Calculated properties

Crystal	Case	Theory	Remark	C_Q(¹⁷O) [MHz]
amorphous InGaZnO4 (cooled at 3 K/ps)	O atom (bonded to 1 Ga and 2 Zn; 2.43 Å from the defect) at interstitial H (charge +1; as a hydroxyl; nearest metals Zn at 2.4 Å, In at 2.7 Å, Zn at 2.9 Å, Ga at 3.0 Å and Zn at 3.0 Å)	HSE06 on r²SCAN geometries	such values missed their lab check; a learned potential made the glass; includes a lasting rearrangement of the glass	-5.13
amorphous In-Ga-Zn oxide (In:Ga:Zn = 10:1:1)	O atom (bonded to 3 In and 1 Ga at 1.84 to 2.28 Å), defect-free, quenched sample 2	HSE06 on r²SCAN geometries	such values missed their lab check; a learned potential made the glass	2.11
amorphous In-Ga-Zn oxide (In:Ga:Zn = 1:3:2)	O atom (bonded to 2 In, 1 Ga and 1 Zn; 3.76 Å from the defect) at interstitial H (charge -1; as a hydroxyl; nearest metals Ga at 2.4 Å, In at 2.7 Å, In at 2.8 Å, Ga at 3.1 Å and Zn at 3.4 Å)	HSE06 on r²SCAN geometries	such values missed their lab check; a learned potential made the glass; metals trap two of the electrons, and in HSE06 such forms are almost never as stable as charge +1; the sign means little, as η is near 1	-4.49
amorphous indium zinc oxide with an atomic In:Zn ratio of 1:1	O atom (bonded to 2 In and 1 Zn; 3.79 Å from the defect) at an O vacancy holding one H (charge +1; as H on metal; the missing O was bonded to 4 In; nearest metals In at 2.1 Å, In at 2.2 Å, In at 2.8 Å, Zn at 3.2 Å and In at 3.2 Å)	LAK on r²SCAN geometries	such values missed their lab check; a learned potential made the glass; includes a lasting rearrangement of the glass	3.01
a-In–Ga–Zn–O with cation ratio In:Ga:Zn = 4:1:1	O atom (bonded to 3 In and 1 Ga at 1.85 to 2.35 Å), pristine structure from quench run 3	r²SCAN with semicore states	such values missed their lab check; a learned potential made the glass	3.61